Simulation summary

W₂TaN₃ [P-6m2, #187] / PET-OMat-S (machine-learned potential) / elastic stiffness coefficient c44 106.9 GPa
PtNiAl3 [P3m1] / PET-OMat-S (machine-learned potential) / lowest optical-branch frequency at the BZ center (negative for an imaginary mode) 142.1 cm⁻¹
Nb₃AsP₂ [Imm2, #44], -1% [100] uniaxial strain / DFT-PBE / cell length a 3.352 Å / lattice constant b 3.397 Å / lattice constant c 34.77 Å / ρ 6.974 g/cm³ / mean nearest-neighbor separation 2.558 Å / min. Nb–1NN distance 2.537 Å
InAl2As3 [P3m1], on the lattice of GaAl2As3 / PBE0@PBE / theoretical minimum direct band gap 2.755 eV
ZnTiI6 [R-3] / DFT (r2SCAN) / theoretical minimum direct band gap 0.733 eV
CoMnB₂ [Pmn2₁, #31] / MACE-MPA-0 (machine-learned potential) / bulk elastic modulus 229 GPa
Heusler TaRu2Al [Fm-3m] / DFT (r2SCAN) (remark: doubtful) / density of states N(E) averaged over approximately E_F ± 0.2 eV 0.015 states/eV per atom
Mn₄Mg₃O₇ [Immm, #71], -2.4% equibiaxial strain in (100) / DFT-PBEsol / net spin moment 1.30 μ_B/atom
Nb4C2PS [P-6m2] / DFT-PBE / density of states N(E) averaged over approximately E_F ± 0.2 eV 0.426 states/eV per atom
HfNb3Si8 [C222] / DFT-PBE / E_f -0.53 eV/atom
Sc₂O₂Se [I4/mmm, #139] / DFT-PBEsol / E_f -2.97 eV/atom
PtZrS₄ [C2/m, #12] / PBE+D3(BJ) / min. S–1NN distance 2.424 Å / maximum first-shell bond length around sulfur 2.565 Å
Cr₃HfBa₄O₁₂ [Cmmm, #65] / PBE+U / cell length a 7.980 Å / lattice constant b 16.05 Å / lattice constant c 4.099 Å
WTeO6 [P4cc] / DFT (r2SCAN) (remark: doubtful) / m_h* (harmonic average over directions) 1.670 m₀
ZrHfPb₂O₆ [R3m, #160], at 6 GPa / revPBE / theoretical minimum direct band gap 3.005 eV
ordered BeSe₀.₂₅S₀.₇₅ [P-43m, #215] / DFT-PBEsol / cell volume per atom 14.8 A^3/atom